Computed values

Compound, Space group, Case, Functional, Result
orthorhombic Ba4O15SnZr5, #65, -, MACE-MPA-0 (machine-learned potential), E_form -3.2 eV/atom
TaNbP2, Imm2, "+1.5% biaxial strain in the (001) plane, other dimensions held", SevenNet-l3i5 (machine-learned potential), "energy difference ΔE with respect to the unstrained lattice 11.36 meV/atom; average in-plane normal stress (+ tensile, − compressive) 7.366 GPa"